Computed values

- gas-phase ion-pair formation e⁻ + Zn(Me-amd) → Zn⁺ + Me-amd⁻ + e⁻, Me-amd: N,N'-dimethylacetamidinato: B2GP-PLYP-D3(BJ)//ωB97X-D3(BJ) (remark: not checked against measurements) thermochemical threshold energy at 0 K 8.82 eV
- amorphous SiO₂ with 4.1 OH per 100 Å² of surface, reaction O-H* + Ru(EtCp)2 → O-Ru(EtCp)* + EtCpH (Ru(EtCp)2 = bis(ethylcyclopentadienyl)ruthenium) at a full inhibitor layer of HCOOH (bound by HCOOH + OH* → CHO2* + H2O; 4.1 per nm²), less one molecule per cell,, 10 Pa gas pressure, 1.45 nm² cell: transition-state theory on rev-vdW-DF2//r2SCAN+rVV10 (remark: not checked against measurements; from a constrained structure, not a true saddle; one patch of a glass that a learned potential made; the slab has a lower form; with estimated vibrations) log10 of the net rate per site in s⁻¹, ignoring competing reactions (150 °C) -28.8, log10 of the net rate per site in s⁻¹, ignoring competing reactions (250 °C) -24.0, log10 of the net rate per site in s⁻¹, ignoring competing reactions (350 °C) -20.6
- Ni–O bond scission in NiO(Me-amd)* to form Ni(Me-amd)* and O* on Ni(111), Me-amd: N,N'-dimethylacetamidinate: harmonic transition-state theory on rev-vdW-DF2 (remark: this method missed its lab check on barriers) log10 of the forward rate constant in s⁻¹ (200 °C) 8.7, log10 of the forward rate constant in s⁻¹ (300 °C) 9.5, log10 of the forward rate constant in s⁻¹ (400 °C) 10.0, log10 of the backward rate constant in s⁻¹ (300 °C, per site at unit coverages) 11.7
- vanadium trialuminide (VAl₃) in I4/mmm, (001) surface plane, outer planes as cut: AlV/Al2/AlV/Al2 at depths of 0.0/2.1/4.1/6.2 Å, axes: 3.8 × 3.8 × 8.3 Å: r2SCAN+rVV10//rev-vdW-DF2 (remark: not checked against measurements) surface energy (at mid-range chemical potentials) 2.58 J/m2
- gas-phase dissociative electron attachment e⁻ + SbH2(SiMe3) → SbH(SiMe3)⁻ + H: PBE0-D3(BJ)//ωB97X-D3(BJ) (remark: not checked against measurements) thermochemical threshold energy at 0 K 1.21 eV
- F-atom loss on electron ionization of gaseous SiHFBr₂ (products: SiHBr₂⁺ + F + 2 e⁻): r2SCAN-D4//ωB97X-D3(BJ) (remark: not checked against measurements) thermochemical threshold energy at 0 K 14.08 eV
- (0001) surface of GaN, three quarters of its topmost gallium atoms capped by OH and the remainder by H₂O, after exchanging 2.9 OH per square nanometer for chlorine, removal of one surface atom as GaCl3(g), A = 1.05 nm² per surface cell: HSE06//r2SCAN+rVV10 (remark: not checked against measurements; an upper bound; the polar slab has an unscreened field; the starting surface has a lower form) removal energy (at the easiest site found, with any ligands taken from the surface) 5.97 eV
- GaLuPd in Pnma, r²SCAN geometry, b < a < c setting: r2SCAN + Boltzmann transport with a constant mean free path (remark: not checked against measurements) transverse orbital magnetoresistance Δρ/ρ (averaged over three axes, with field times mean free path at 100 T nm) 2.4 %, transverse orbital magnetoresistance Δρ/ρ (averaged over three axes, with field times mean free path at 1000 T nm) 51 %, longitudinal orbital magnetoresistance Δρ/ρ (averaged over three axes, with field times mean free path at 100 T nm) 1.2 %, longitudinal orbital magnetoresistance Δρ/ρ (averaged over three axes, with field times mean free path at 1000 T nm) 20 %
- silicon (Si), W_Si center, most favourable atomic arrangement for each defect charge: DD-r2SCAN relaxation volume (charge -1, Fermi level at the valence band top) 4.7 Å³, relaxation volume (charge -1, Fermi level at the conduction band bottom) 7.5 Å³, slope of the formation energy with tensile biaxial strain in the (001) plane (charge -1, Fermi level at the valence band top, minimum over orientations) -52 meV/%, slope of the formation energy with tensile biaxial strain in the (001) plane (charge -1, Fermi level at the valence band top, maximum over orientations) -8 meV/%, slope of the formation energy with tensile strain under uniaxial stress along [110] (charge -1, Fermi level at the valence band top, minimum over orientations) -24 meV/%, slope of the formation energy with tensile strain under uniaxial stress along [110] (charge -1, Fermi level at the valence band top, maximum over orientations) -4 meV/%
- Si adatom on RuSi(210) (CsCl prototype, Si-terminated), most stable bulk-truncated termination: r²SCAN (remark: not checked against measurements; this ideal face wouldn't be stable in equilibrium) Vineyard attempt frequency (along [001]) 11 THz, magnitude of the saddle's imaginary frequency (along [001]) 4.4 THz
- ruthenium aluminide (RuAl) in Pm3̄m, ledge along [011] on the (100) surface terminated by the Al layer, unreconstructed, stoichiometric single-layer step, from vicinal (2 1̄ 1) with terrace width 4.2 Å, most stable edge termination in PBEsol at midpoint chemical potentials, its lowest-coordinated atom being 6-fold coordinated Al: r2SCAN+rVV10 on rescaled PBEsol geometries (remark: such dipoles came out smaller than the few measured ones) step dipole moment per period (positive if it lowers the work function) -0.676 D
- cubic Y2O3 in Ia-3, interstitial B, in the lowest form on its migration path: GGA-PBEsol (remark: a rival form or path lies close; not checked against measurements) lowest principal value of the elastic dipole (positive if it expands the crystal) (charge +3, Fermi level at the valence band top) 7.8 eV, middle principal value of the elastic dipole (positive if it expands the crystal) (charge +3, Fermi level at the valence band top) 11.6 eV, highest principal value of the elastic dipole (positive if it expands the crystal) (charge +3, Fermi level at the valence band top) 14.0 eV
- the gas-phase dissociation CH2Br2 → CHBr2 + H: B2GP-PLYP-D3(BJ)//ωB97X-D3(BJ) (remark: not checked against measurements) bond dissociation energy at 0 K 4.04 eV
- antiperovskite AuCa₃N, after r2SCAN structural relaxation: r2SCAN + Boltzmann transport with a constant mean free path (remark: not checked against measurements) transverse orbital magnetoresistance Δρ/ρ (averaged over three axes, with field times mean free path at 100 T nm) 0.83 %, transverse orbital magnetoresistance Δρ/ρ (averaged over three axes, with field times mean free path at 1000 T nm) 32 %, longitudinal orbital magnetoresistance Δρ/ρ (averaged over three axes, with field times mean free path at 100 T nm) 0.21 %, longitudinal orbital magnetoresistance Δρ/ρ (averaged over three axes, with field times mean free path at 1000 T nm) 4.7 %
- Al(CH₃CH(CH₂)CH₃)3 surface species on the Al-terminated (110) facet of Al₃Ti: optB88-vdW//rev-vdW-DF2 (remark: the same calculation in rev-vdW-DF2 missed its lab check) adsorption energy (negative if bound) -1.21 eV, formation energy (against Al(s), CH4(g) and H2(g)) 6.37 eV
- pristine Ru(0001), reaction Ru(chd)(CO)3 → C9H7O3Ru* + H* (by C-H scission; Ru(chd)(CO)3 = tricarbonyl(1,3-cyclohexadiene)ruthenium) at a full inhibitor layer of trimethoxy(propyl)silane (bound by Si(nPr)(OMe)3 → SiC6H15O3* + ½ H2; 1.9 per nm²), 10 Pa gas pressure, 1.57 nm² cell: transition-state theory on r2SCAN+rVV10 (remark: not checked against measurements; an unconfirmed saddle; no path to this product was searched; the inhibitors move aside, over an unknown barrier; with estimated vibrations) log10 of the net rate per site in s⁻¹, ignoring competing reactions (150 °C) -12.7, log10 of the net rate per site in s⁻¹, ignoring competing reactions (250 °C) -11.1, log10 of the net rate per site in s⁻¹, ignoring competing reactions (350 °C) -9.9